r²SCAN gives ZnRuBaP [P4/nmm] an ωp of 3.80 eV, an RMS Fermi velocity of 5.44 ×10⁵ m/s, a product of resistivity and mean free path of 21.1 ×10⁻¹⁶ Ω m², an ωp,min of 1.56 eV, a maximum plasma frequency of 4.52 eV and a resistivity–mean free path product along the best axis of 15.3 ×10⁻¹⁶ Ω m². r²SCAN+rVV10 gives C12H26Cl2N6O12Pd [P-1] an energy separation between the two highest valence bands of 0.75 eV. r²SCAN gives In2Ag3La [Cmmm] an elastic constant C11 of 120 GPa, an elastic constant C12 of 53.5 GPa, an elastic constant C13 of 44.5 GPa, an elastic constant C22 of 121 GPa, an elastic constant C23 of 57.4 GPa and an elastic constant C33 of 145 GPa. r²SCAN predicts that RbSb2O8P [C2/c] has a modulus of rigidity (G) of 56.3 GPa, a Young's modulus of 140 GPa, a ν of 0.24, a ρ_calc of 4.83 g/cc, a bulk modulus (K) of 88.1 GPa and a universal elastic anisotropy index of 0.28. r²SCAN+rVV10 gives HgPbAg2Br6 [R3] a mean atoms-in-molecules (AIM) basin volume for Ag of 20.0 Å³, a mean atoms-in-molecules (AIM) basin volume for Pb of 25.2 Å³, a mean atoms-in-molecules (AIM) basin volume for Hg of 21.6 Å³ and a mean atoms-in-molecules (AIM) basin volume for Br of 34.2 Å³. r²SCAN predicts that Zn3Ag2La3 [Cmcm] has a real part of the dielectric constant at a wavelength of 633 nm of -11 and an imaginary part of the relative permittivity at 633 nm of 14. r²SCAN+U gives KSrNpCl6 [P-31c] a volume per atom of 34.3 Å³/atom. r²SCAN+U predicts that TaHfMnO6 [P4_2nm] has an in-plane (ab) electron effective mass of 29 m₀ and an effective electron mass in the c direction of 43 m₀. r²SCAN gives AlAu3La2 [Fmmm] a density of states at the Fermi level of 0.77 per eV per atom. r²SCAN predicts that B-type dysprosium sesquioxide has an effective mass of electrons of 1.10 m₀. r²SCAN+rVV10 gives PbBa4S5 [I4] a density of states effective mass for electrons of 0.99 m₀, an electron effective density of states (Nc) at 300 K of 2.5e+19 cm^-3, an E_CB2 − E_CB1 of 0.37 eV, a mh* of 1.5 m₀, an effective hole mass for density of states calculations of 6.6 m₀ and an effective density of states for holes at T = 300 K of 4.2e+20 cm^-3. HSE gives CaB5O8(OH)·H2O [P2_1/c] a calculated min. direct gap of 7.40 eV and a calculated electronic band gap Eg with SOC included of 7.33 eV. r²SCAN gives Ga2AsS4 [P4/nnc] an E_hull of 64 meV atom⁻¹, an atomisation energy per atom of 3.47 eV/atom and a ρ_calc of 3.60 g/cc. r²SCAN gives SnGaCa4N2 [Amm2] a volume per atom of 20.9 Å³/atom. HSE predicts that V2Al2O7 [C2/c] has a calculated min. direct gap of 2.58 eV. r²SCAN+rVV10 predicts that K3Po2 [C2/c] has a mean atoms-in-molecules (AIM) basin volume for K of 24.0 Å³ and a mean atoms-in-molecules (AIM) basin volume for Po of 62.6 Å³.